Calculated properties

When Au₅Sr [P6/mmm, hexagonal] (grain-boundary-free, perfectly rough surfaces (p = 0), orientationally averaged) is calculated with r2SCAN + a Boltzmann size-effect model (remark: not checked against measurements; its bulk resistivity comes from a calculation that missed its lab check), the square-wire resistivity at 295 K (5 nm wide) is 47.8 μΩ cm, the square-wire resistivity at 295 K (10 nm wide) is 32.7 μΩ cm, the square-wire resistivity at 295 K (20 nm wide) is 25.0 μΩ cm and the square-wire resistivity at 295 K (50 nm wide) is 20.6 μΩ cm.
When the gas-phase dissociative electron attachment e⁻ + SiMe(NEt2) → Si(NEt2) + CH3⁻ is calculated with r2SCAN-D4//ωB97X-D3(BJ) (remark: not checked against measurements), the thermochemical threshold energy at 0 K is 2.94 eV.
When F-43m 3C-SiC with 0.926% In occupancy of the C site (4.5×10²⁰ cm⁻³) (periodic neutral impurities, r2SCAN lattice of the undoped host, spin-orbit coupling neglected) is calculated with TASK on r2SCAN geometries (remark: not checked against measurements), the shift of the valence band edge on doping (aligned at the host's cores) is -0.068 eV, the spectral weight kept by the valence band edge is 90 %, the share of the valence band edge on In is 0.4 %, the spin splitting of the valence band edge (minority minus majority) is 0.007 eV, the shift of the conduction band edge on doping (aligned at the host's cores) is 0.003 eV and the spectral weight kept by the conduction band edge is 97 %.
We ran r2SCAN+rVV10 on single-layer PtSe₂ stacked on polar single-layer Ga₂S₃ with the α-In₂Se₃ structure (1x1 on 1x1, misfit strain in the polar layer, its P away from PtSe₂, 6-coordinate side at the interface) (remark: not checked against measurements) and found that its valence band offset (PtSe2's edge minus the polar layer's) is 1.405 eV, its valence band edge of PtSe2 relative to the vacuum below the polar layer is -4.424 eV, its conduction band offset (PtSe2's edge minus the polar layer's) is 0.974 eV and its conduction band edge of PtSe2 relative to the vacuum below the polar layer is -2.764 eV.
When the reaction F* + SiMe3(NMe2) → NMe2* + SiMe3F (SiMe3(NMe2) = (dimethylamino)trimethylsilane) on a-HfO₂ with 6.7 F/nm² (cell footprint 1.19 nm²) is calculated with rev-vdW-DF2//r2SCAN+rVV10 (remark: r2SCAN+rVV10 missed its lab check on barriers; one patch of a glass that a learned potential made; the slab has a lower form), the activation barrier (from the adsorbed state) is 1.52 eV and the transition-state energy (relative to the separated reactants) is 0.24 eV.
We ran DD-RSH-CAM on C at the As position (CAs) in AlIn₃As₄ [P4̄3m, cubic] (alloy with an ordered atomic arrangement) (remark: this method missed its lab check) and found that its highest stable charge is 0.00 e and its lowest stable charge is -1 e.
When a Ga atom (bonded to 5 O; 2.78 Å from the defect) at interstitial H (charge +1; as a hydroxyl; nearest metals Ga at 2.4 Å, Ga at 2.5 Å, Ga at 2.8 Å, Ga at 2.8 Å and In at 3.2 Å) in a-InGaZnO (In:Ga:Zn = 2:3:1) is calculated with r²SCAN (remark: not checked against measurements; a learned potential made the glass; without the cell's charged background, about 0.2 eV higher per unit of positive charge; with the core hole its sign may differ), the initial-state Ga 1s binding-energy shift (relative to its element's mean in the defect-free film) is 0.15 eV and the initial-state Ga 1s binding-energy shift (relative to the same atom without the defect) is 0.17 eV.
We ran r²SCAN on an O atom (bonded to 1 Ga and 2 Zn; 3.30 Å from the defect) at interstitial H (charge -1; as H on metal; nearest metals Zn at 1.6 Å, In at 2.1 Å, Zn at 2.8 Å, In at 3.0 Å and Ga at 3.3 Å) in amorphous InGaZnO4 (remark: such values missed their lab check; a learned potential made the glass; usually not the lowest form at this charge) and found that its quadrupole coupling C_Q of ¹⁷O is 3.18 MHz and its field-gradient asymmetry η is 0.50.
We ran HSE06 on the Fe interstitial (Feᵢ) in 4H-SiC (4H polytype, charge 0, spin 1, about C3v symmetry, nucleus: Si with 4 C at 1.85 to 2.05 Å and 1 Fe at 2.21 Å, 2.21 Å from the atom with the most spin, mean of 3 alike) (remark: the isotropic part lacks core polarization) and found that its principal ²⁹Si hyperfine value (smallest in size) is 10.2 MHz, its principal ²⁹Si hyperfine value (middle in size) is 15.0 MHz and its principal ²⁹Si hyperfine value (largest in size) is 16.9 MHz.
We ran r2SCAN+rVV10 on Mg and Zr co-doped wurtzite GaN (16.7% and 16.7% of cation sites, respectively) ((0001) epitaxial film, -2% biaxial strain, alloy modeled by one Ga₃₂Mg₈Zr₈N₄₈ SQS) and found that its mean Born effective charge of Ga (perpendicular to c) is 2.67 e, its mean Born effective charge of Ga (along c) is 2.79 e, its mean Born effective charge of Mg (perpendicular to c) is 1.88 e, its mean Born effective charge of Mg (along c) is 2.02 e, its mean Born effective charge of Zr (perpendicular to c) is 3.90 e and its mean Born effective charge of Zr (along c) is 4.13 e.
We ran rev-vdW-DF2 on the cobalt acetylacetonate complex Co(acac)2 adsorbed on Co(0001) (acac: acetylacetonate) (remark: this method missed its lab check on binding energies) and found that its harmonic free energy of adsorption at 10 Pa (200 °C) is -0.97 eV, its harmonic free energy of adsorption at 10 Pa (300 °C) is -0.62 eV and its harmonic free energy of adsorption at 10 Pa (400 °C) is -0.28 eV.
When adsorption system of PH₃ on hydroxylated Al₂O₃(0001) (α phase), 15.3 bridging OH nm^-2 (coverage 0.73 × 10¹⁴ cm⁻², molecular state) is calculated with RPA@PBEsol//r2SCAN+rVV10 (remark: not checked against measurements), the adsorption energy (negative if bound) is -0.19 eV.
When HfO₂ (polar orthorhombic, No. 29) doped with Y and Ta on 6.25% and 6.25% of the cation sites respectively (zero stress, single Hf₂₈Y₂Ta₂O₆₄ SQS, single domain, axis 1 ∥ long axis, axis 3 ∥ P (fluorite reference)) is calculated with r2SCAN+rVV10 (remark: not checked against measurements), the elastic constant C11 is 397 GPa, the elastic constant C22 is 410 GPa, the elastic constant C33 is 396 GPa, the elastic constant C23 is 133 GPa, the elastic constant C13 is 117 GPa and the elastic constant C12 is 154 GPa.
We ran r2SCAN+rVV10 on an unsupported 6-cation-layer slab model of the brookite TiO₂ (100) surface (Miller indices referred to a 9.2 × 5.4 × 5.1 Å cell, clean surface) (remark: not checked against measurements) and found that its effective coordination number in cation layer 1 (counted from the surface, mean of both faces) is 4.3, its effective coordination number in cation layer 2 (counted from the surface, mean of both faces) is 5.9 and its effective coordination number in cation layer 3 (counted from the surface, mean of both faces) is 5.8.
When randomly placed W atoms on Ta sites in TaC [Fm-3m] (2.9 per 100 lattice sites, or 6% of the Ta sites, atoms at rest, averaged over directions) is calculated with PBEsol + Kubo-Greenwood (remark: not checked against measurements), the residual resistivity is 6.5 μΩ cm and the residual resistivity per defect concentration is 2.3 μΩ cm per % of sites.
When cyclo[C(C)CCCCHCH]* on Ru(101̄5) is calculated with rev-vdW-DF2, the net Bader charge on the adsorbate is -1.39 e, the work function change on adsorption (one adsorbate per 1.35 nm²) is -0.23 eV and the highest harmonic wavenumber of the adsorbate is 3097 cm-1.